Calculated properties

baddeleyite-type (P21/c) ZrO2 with 3.12% of O sites left empty and no charge compensation of the vacancies (epitaxially matched to polar-phase (001) at 0% in-plane biaxial strain, oriented to minimize its own energy, Zr32O62 cell) was studied in r2SCAN+rVV10, where its mean BEC of Zr equals 5.21 e and its mean BEC of O equals -2.69 e.
Within r2SCAN+rVV10, monoclinic P21/c HfO2 with Zr replacing 50% of the cations, the Zr filling neighbouring cation planes one after another, normal to the polar phase's c axis (Hf16Zr16O64 periodic cell, no epitaxial constraint, relaxed lattice) is found to have a mean BEC of Zr of 5.24 e, a mean BEC of Hf of 5.20 e and a mean BEC of O of -2.61 e.
monoclinic ZrO2 (P21/c) (polar-phase (011) in-plane lattice, ε∥ = -1%, this phase in its lowest-energy epitaxial orientation) was studied in r2SCAN+rVV10, where its mean BEC of Zr equals 5.33 e and its mean BEC of O equals -2.66 e.
Within r2SCAN+rVV10, baddeleyite-type (P21/c) ZrO2 with 1.56% of O sites left empty and no charge compensation of the vacancies (epitaxially matched to polar-phase (001) at +2% in-plane biaxial strain, oriented to minimize its own energy, Zr32O63 cell) is found to have a mean BEC of Zr of 5.26 e and a mean BEC of O of -2.67 e.
Within r2SCAN+rVV10, Pca2₁ HfO2 with 50% Zr on the cation sites (stress-free, Hf16Zr16O64 SQS supercell, one configuration) is found to have a mean BEC of Zr of 5.34 e, a mean BEC of Hf of 5.25 e and a mean BEC of O of -2.65 e.